DFT results

Within r2SCAN, titanium-doped ZrO2 in the polar Pca2_1 phase, Ti on 6.25% of cation sites (in-plane lattice fixed to the polar phase's (111) plane at +2% biaxial strain, most stable orientation of this phase, one Zr30Ti2O64 special quasirandom structure) (remark: not checked against measurements) is found to have a total energy difference with respect to the Pca2_1 ferroelectric film of 0.0 meV per formula unit. Within HSE06 on r2SCAN+rVV10 geometries, layered hexagonal (held flat) GaN with Sc on 16.7% of the cation sites, with the dopants confined to every second basal plane (stress-free, Ga40Sc8N48 cell) (remark: this method missed its lab check) is found to have a calculated band gap (counting any defect levels) of 2.45 eV. Within ωB97M-V//ωB97X-D3(BJ), the gas-phase dissociative ionization e⁻ + Ti(MeCp)Cl3 → Ti(MeCp)Cl2 + Cl⁺ + 2 e⁻ (remark: not checked against measurements) is found to have a thermochemical threshold Eth(0 K) of 16.42 eV. the transition state of the gas-phase ligand exchange Rh(CH2CHCH2)3 + BCl3 → Rh(CH2CHCH2)2Cl + BCl2CH2CHCH2 (singlet path, step 1 of 2) was studied in ωB97X-D3(BJ), where its absolute value of the imaginary frequency equals 158 cm-1 and its sum of Hirshfeld charges on the atoms of the first reactant equals 0.57 e. the gas-phase reaction Si(SiH3)Cl3 → SiCl3 + SiH3 was studied in a collision-limit estimate on ωB97M-V//PBE0-D3(BJ) (remark: not checked against measurements), where its upper-limit estimate of log10(k∞ / s⁻¹) at T = 200 °C equals -17.7, its upper-limit estimate of log10(k∞ / s⁻¹) at T = 300 °C equals -11.4 and its upper-limit estimate of log10(k∞ / s⁻¹) at T = 400 °C equals -7.0. Within ωB97M-V//r2SCAN+rVV10, the reaction O-H* + SiMe3(NHSiMe3) → O-SiMe3* + SiMe3(NH2) (first ligand exchange) on α-cristobalite SiO2(101) with 4.9 single Si-OH groups per nm² (slab model with a 1.63 nm² lateral cell) (remark: not checked against measurements) is found to have an energy of adsorption before reaction, with negative values for bound states of -0.92 eV, a reaction energy from separated reactants to separated products of -0.74 eV, a reaction energy for the lowest-energy site found, between separated reactants and separated products of -0.84 eV, a reaction energy ΔE, separated reactants → adsorbed products (before desorption) of -1.30 eV and an energy cost of desorbing the gaseous product from the surface of 0.57 eV. the elementary step Mo(NH)Cl* + H* → Mo(NH)* + HCl* on β-Mo2N(001) with mixed Mo/N termination was studied in harmonic transition-state theory on rev-vdW-DF2 (remark: this method missed its lab check on barriers; the program warned about an electronic state; probably too high; only an estimate, as no saddle converged), where its log10 of the forward reaction rate per site in s⁻¹ at unit coverages and 200 °C equals -18.4, its log10 of the forward reaction rate per site in s⁻¹ at unit coverages and 300 °C equals -12.6, its log10 of the forward reaction rate per site in s⁻¹ at unit coverages and 400 °C equals -8.6 and its log10 of the site-normalized backward rate constant in s⁻¹ at unit coverages, 300 °C equals 11.1. tetragonal (P42/nmc) HfO2 with Y on 6.25% of the cation sites and Nb on 6.25% of the cation sites (clamped to the polar phase's (001) plane at 0% biaxial strain, in its own lowest orientation, one quasi-random Hf28Y2Nb2O64 cell) was studied in r2SCAN+rVV10 (remark: the tetragonal cell is distorted, and is tetragonal only on average), where its mean Y charge state from Bader partitioning, positive for electron loss equals 2.26 e, its mean Hf charge state from Bader partitioning, positive for electron loss equals 2.74 e, its mean Nb charge state from Bader partitioning, positive for electron loss equals 2.84 e and its mean O charge state from Bader partitioning, positive for electron loss equals -1.36 e. Within r2SCAN+rVV10//rev-vdW-DF2, the surface reaction Al(CH3CH(CH2)CH3)F2(ads) → AlF2(ads) + CH3CH(CH2)CH3(ads) on NiAl(110), Al/Ni-terminated (remark: the same calculation in rev-vdW-DF2 missed its lab check) is found to have an ETS − EIS, with the adsorbed reactant as initial state of 0.92 eV and an Ea,app (from the gas-phase reactant) of -1.27 eV. Within r2SCAN+rVV10//rev-vdW-DF2, NH2/Ir(111) with 1.2 EtCp nm⁻² preadsorbed (slab area 1.61 × 10⁻¹⁴ cm² per cell) (remark: the same calculation in rev-vdW-DF2 missed its lab check on clean surfaces; the clean surface's cell may differ in width) is found to have an adsorption energy relative to that on the clean surface (positive = destabilized) of 0.23 eV. the aqueous reaction H3FO6Si4 (SMILES F[Si]12O[SiH]3O[SiH](O[SiH](O3)O1)O2) + H3PO4 → H6FO10PSi4 (SMILES O=P(O)(O)O[Si]1(F)O[SiH]2O[SiH](O)O[SiH](O2)O1) (1 M undissociated species in pure water, implicit solvent only) was studied in PBE0-D3(BJ)/SMD//B3LYP-D4 (remark: checked against only a few measurements), where its free energy of reaction ΔGr (T = 25 °C) equals -57.7 kJ mol⁻¹. Within HSE06, the B–vacancy pair in Si (charge -1, spin 1, about C3v symmetry, nucleus: Si with 4 Si at 2.36 to 2.37 Å, 2.37 Å from the atom with the most spin, mean of 6 alike) (remark: the isotropic part lacks core polarization) is found to have a ²⁹Si A-tensor principal component of least magnitude of -8.23 MHz, an intermediate-magnitude principal value of the ²⁹Si hyperfine tensor of -9.11 MHz and a silicon-29 hyperfine interaction along the principal axis of strongest coupling of -15.4 MHz. Within harmonic transition-state theory on rev-vdW-DF2, the reaction Al(N(CH3)2)(CH3)2* → Al(N(CH3)2)(CH3)* + CH3* on Mo(111) (remark: this method missed its lab check on barriers; the saddle has no imaginary mode on a rigid slab) is found to have a log10 kf(200 °C) in s⁻¹ of 7.8, a log10 kf(300 °C) in s⁻¹ of 8.6, a log10 kf(400 °C) in s⁻¹ of 9.2, a log10 of the site-normalized backward rate constant in s⁻¹ at unit coverages, 300 °C of 8.6 and a log10 of the reactive sticking coefficient at 300 °C of 0.0. Within r2SCAN + T-matrix and Boltzmann transport, P on Al's site in α-Al2O3 (R-3c) (charge -2, P relaxed off the site, no free-carrier scattering, averaged over directions) (remark: this method missed its lab check on dopants that give free carriers; the defect's scattering is probably a little low) is found to have a κL at 300 K with 1 × 10¹⁷ defects/cm³ of 39.5 W m⁻¹ K⁻¹, a lattice thermal conductivity κL (300 K, 1e18 defects/cm³) of 39.3 W m⁻¹ K⁻¹, a 300 K lattice thermal conductivity at a defect density of 1E19 cm-3 of 37.2 W m⁻¹ K⁻¹, a lattice thermal conductivity at 300 K for a defect concentration of 1 × 10²⁰ cm⁻³ of 26.9 W m⁻¹ K⁻¹ and a lattice thermal conductivity (LTC) with 1 × 10^21 defects/cm^3 at T = 300 K of 12.5 W m⁻¹ K⁻¹. An O atom (bonded to 3 In and 1 Ga; 2.94 Å from the defect) at interstitial H (charge -1; as a hydroxyl; nearest metals In at 2.4 Å, Zn at 2.5 Å, Ga at 2.6 Å, Zn at 2.9 Å and In at 3.0 Å) in InGaZnO4 with an amorphous structure was studied in LAK on r2SCAN geometries (remark: such values missed their lab check; a learned potential made the glass; the structure isn't a minimum in HSE06; it may ionize in a larger cell; metals trap two of the electrons, and in HSE06 such forms are almost never as stable as charge +1), where its ¹⁷O quadrupolar coupling constant C_Q equals 3.53 MHz. gaseous BCl2(OtBu)⁺ (doublet, cation of: (tert-butoxy)dichloroborane) was studied in ωB97X-D3(BJ), where its zero-point energy EZP equals 3.565 eV.